Formula, Symmetry, Case, Method, Remark, Result, experiment
Hf4Ta4MnFe7, P-43m, -, AM05, -, density of electronic states g(E) within roughly 0.4 eV on either side of the Fermi level 0.736 states/eV per atom; electron spin polarization in an energy window around EF 37.99 %; largest local magnetic moment (spin contribution) 0.625 μ_B, -
Al4InN2As3, "R3m, no. 160", with the lattice vectors of InAl4N2P3, HSE06 hybrid DFT, -, computed band gap Eg 0.0 eV, -
SnSi7, P-4m2, on the lattice of GeSi7, DFT (PBEsol), without LO-TO splitting, ω_max(Γ) 516 cm^-1, -
Ni2GeO4, "Fd-3m, no. 227", 7.5 GPa, TASK, -, largest local magnetic moment (spin contribution) 1.713 μ_B, "Ni2GeO4 (cubic, Fd-3m) at ambient pressure: ordered moment 2.2 μB (for Ni, 4.2 K)"
rock-salt NaF, -, "under biaxial strain of +1.6% in the (001) plane, other dimensions fixed", HSE06@PBE, -, computed band gap Eg 8.3 eV, unstrained NaF (Fm-3m): band gap 11.5 eV (approximate)
Cu4AgIr3, "Cm, no. 8", biaxially strained by +1% in the (001) plane, HSE06 hybrid DFT, -, density of electronic states g(E) within roughly 0.2 eV on either side of the Fermi level 0.741 states/eV per atom, -
NiLaO6I, "P312, no. 149", -, DFT (PBEsol), doubtful, hole eff. mass (directional harmonic avg.) 4.468 m₀, -
Cu2SrGeS4, "P3221, no. 154", uniaxial strain ∥ [11-20]: +3%, HSE06 hybrid DFT, -, computed direct band gap 2.473 eV, -
PtCoF6, "R-3, no. 148", -, vdW-DF-C09, -, largest local magnetic moment (spin contribution) 2.633 μ_B, -
GeSi5C6, "P-4m2, no. 115", -, DFT (PBEsol), -, c33 374.9 GPa; c44 233.0 GPa; Poisson's ratio (Voigt–Reuss–Hill average) 0.173; Vickers hardness predicted by an empirical model 27.22 GPa; longitudinal wave speed cL in a polycrystal 11.06 km/s; polycrystalline shear wave velocity 6.958 km/s, -
Ag2MoBr6, R-3, +1% uniaxial strain along [11-20], rev-vdW-DF2, -, net magnetic moment μ 0.2 μB per atom, -
InAgMgSe2S, "P1, no. 1", "P1-ordered, unlike-pair fraction 50%", DFT (PBEsol), -, energy difference ΔE with respect to the Cm ordered configuration -12.93 meV atom⁻¹, -
MgPbSe2, "Pmc21, no. 26", -, HSE06 hybrid DFT, -, computed band gap Eg 2.4 eV, -
PdNa2Cl6, "R-3, no. 148", -, rev-vdW-DF2, -, shear modulus (VRH average) 8.93 GPa; VRH-averaged elastic modulus E 22.85 GPa; c11 36.18 GPa; c12 13.90 GPa; c13 10.75 GPa, -
ordered Cd0.25Zn0.5Hg0.25Te, "I-4, no. 82", -, sX-LDA, -, computed band gap Eg 1.1 eV, -
ordered Cs0.25Rb0.25K0.5SrBi, "I4mm, no. 107", biaxially strained by +1.6% in the (001) plane, DFT (PBEsol), -, effective mass of electrons 0.15 m₀, -